crystal optics for second-harmonic generation (r2SCAN's bands, shifted to HSE06's gap) predicts that Hf3SnO8 in P2 has a shortest phase-matched second-harmonic wavelength of 374 nm, a refractive-index anisotropy at 1064 nm of 0.062 and a walk-off angle along the optimal phase-matching direction at 1064 nm of 1.1 degrees.